Calculated properties

- CaMg4Ir intermetallic [Pmma, No. 51], point defect V_{Ir}^{×}, 24 atoms per supercell, pure elements as reference: mBEEF (remark: doubtful: it includes the strain energy of another functional's geometry) defect formation energy 1.79 eV
- Mn2N (dimanganese nitride) [P-31m, No. 162], point defect V_{Mn}^{×}, 27-atom cell, Mn-rich growth conditions: DFT-r2SCAN (remark: doubtful) defect formation energy 1.42 eV
- Ga4Al3As7 [C2], neutral As vacancy (site 4 of 4), 56-atom cell, from the pure elements: r²SCAN+rVV10 (remark: doubtful: it includes the strain energy of another functional's geometry) defect formation energy 4.24 eV
- La2Rh3ZnGe4 [P-4m2], neutral Ge vacancy (site 3 of 3), 30-atom cell, from the pure elements: PET-OMat-S (machine-learned potential) defect formation energy 1.59 eV
- calcium lanthanum copper silicide (CaLa2Cu4Si4) [Immm, No. 71], point defect La_{Cu}^{×} (4-fold site), 33 atoms per supercell, pure elements as reference: DFT-r2SCAN defect formation energy 2.57 eV
- ordered Cd0.75Hg0.25S0.75Se0.25 [Amm2, No. 38], point defect Cd_{Hg}^{×}, 32 atoms per supercell, pure elements as reference: DFT-r2SCAN defect formation energy -1.20 eV
- ReOF2, point defect V_{Re}^{×} in a sheet, 32 atoms per supercell, pure elements as reference: DFT-PBEsol defect formation energy 2.61 eV
- V6MoFe intermetallic [Pm-3, No. 200], point defect Vac_{Fe}^{×}, 32 atoms per supercell, pure elements as reference: SevenNet-0 (machine-learned potential) defect formation energy 2.36 eV